DFT results

HSE06 run on W2CuErO8 [P2/c, #13] (remark: 4f levels left out) finished: computed Eg = 2.1 eV
HSE06 run on LiNiPaS3 [P21/m] finished: computed Eg = 0.6 eV